{"compound": "ordered KSnAs0.5Sb0.25P0.25", "space_group": "Cm, monoclinic", "method": "r²SCAN", "calculated band gap Eg [eV]": 0.69}
{"compound": "NbNi2Al", "space_group": "P4/mmm", "method": "r²SCAN", "bulk modulus B [GPa]": 192}